crystal; symmetry; method; result
orthorhombic Sr2Pt5Au5; Pmmm; r2SCAN meta-GGA; "nearest neighbours (Pt–Pt) 2.74 Å; nearest neighbours (Pt–Au) 2.75 Å; nearest neighbours (Sr–Au) 3.13 Å"
triclinic La2RhRuO8; P-1; r2SCAN meta-GGA; "nearest neighbours (Rh–O) 1.91 Å; nearest neighbours (Ru–O) 1.92 Å; nearest neighbours (La–O) 2.34 Å"
monoclinic K2CoBr2F2; C2/m; r2SCAN+U; "nearest neighbours (Co–F) 1.92 Å; nearest neighbours (K–F) 2.57 Å; nearest neighbours (Co–Br) 2.73 Å"
monoclinic YSbO4; P21/c; r2SCAN meta-GGA; "nearest neighbours (Sb–O) 1.94 Å; nearest neighbours (Y–O) 2.21 Å"
tetragonal Cu2AuAlS4; I-42m; r2SCAN meta-GGA; "nearest neighbours (Al–S) 2.26 Å; nearest neighbours (Cu–S) 2.28 Å; nearest neighbours (Au–S) 2.45 Å"
orthorhombic YZr5Ru6; Cmmm; r2SCAN meta-GGA; "nearest neighbours (Zr–Ru) 2.79 Å; nearest neighbours (Y–Ru) 2.87 Å"
monoclinic VSe2; C2/m; r2SCAN+rVV10; nearest neighbours (V–Se) 2.48 Å
tetragonal Cs8PI5; I-4; r2SCAN+rVV10; "nearest neighbours (Cs–P) 3.52 Å; nearest neighbours (Cs–I) 3.81 Å"
tetragonal Sr10TiRu4O20; I4/mmm; r2SCAN meta-GGA; "nearest neighbours (Ru–O) 1.95 Å; nearest neighbours (Ti–O) 1.95 Å; nearest neighbours (Sr–O) 2.44 Å"
hexagonal CsSb4O6I; P6/mmm; r2SCAN+rVV10; "nearest neighbours (Sb–O) 1.97 Å; nearest neighbours (Cs–O) 3.37 Å; nearest neighbours (Sb–I) 3.89 Å"
trigonal Ba3CaSn2O9; P-3m1; r2SCAN meta-GGA; "nearest neighbours (Sn–O) 2.04 Å; nearest neighbours (Ca–O) 2.25 Å; nearest neighbours (Ba–O) 2.96 Å"
Cs2TeSe8; P-1; r2SCAN+rVV10; "nearest neighbours (Se–Se) 2.34 Å; nearest neighbours (Te–Se) 2.82 Å; nearest neighbours (Cs–Se) 3.53 Å"
orthorhombic Na2PbInCl5; Cmc21; r2SCAN+rVV10; "nearest neighbours (Na–Cl) 2.67 Å; nearest neighbours (Pb–Cl) 2.82 Å; nearest neighbours (In–Cl) 2.86 Å"
tetragonal NbCoIrGa; I-4m2; r2SCAN meta-GGA; "nearest neighbours (Co–Ga) 2.67 Å; nearest neighbours (Nb–Co) 2.67 Å; nearest neighbours (Nb–Ir) 2.67 Å"
monoclinic Pu(TeO3)2; P21/c; r2SCAN+U; "nearest neighbours (Te–O) 1.87 Å; nearest neighbours (Pu–O) 2.23 Å"
tetragonal Y2CoCuC; P4/mmm; r2SCAN meta-GGA; "nearest neighbours (Co–C) 1.79 Å; nearest neighbours (Y–C) 2.47 Å; nearest neighbours (Y–Cu) 3.05 Å"